Simulation summary

We ran HSE06 on r²SCAN geometries on a Zn atom (bonded to 4 O and 1 H; to 4 O without the defect; 2.22 Å from the defect) at an O vacancy with one H 4.0 Å away (charge -1; as H on metal; the missing O was bonded to 2 Ga and 2 Zn; the metals nearest to the vacant site are Ga at 1.3 Å, Zn at 1.8 Å, Zn at 2.0 Å, Zn at 3.1 Å and Ga at 3.6 Å) in amorphous In-Ga-Zn oxide (In:Ga:Zn = 1:3:6) (remark: such values missed their lab check; a learned potential made the glass; metals trap two of the electrons, and in HSE06 such forms are almost never as stable as charge +1; includes a lasting rearrangement of the glass) and found that its C_Q(⁶⁷Zn) is 22.1 MHz.
We ran DFT (r2SCAN) on a Zn atom (bonded to 3 O and 1 H; to 4 O without the defect; 1.69 Å from the defect) at an O vacancy holding two H (charge 0; as two H on metals; the missing O was bonded to 1 Ga and 3 Zn; nearest metals Ga at 1.7 Å, Zn at 2.2 Å, Zn at 2.4 Å, Zn at 2.5 Å and Zn at 3.3 Å) in amorphous gallium zinc oxide with an atomic Ga:Zn ratio of 1:2 (remark: such values missed their lab check; a learned potential made the glass; includes a lasting rearrangement of the glass) and found that its C_Q(⁶⁷Zn) is -19.3 MHz and its EFG asymmetry parameter η is 0.04.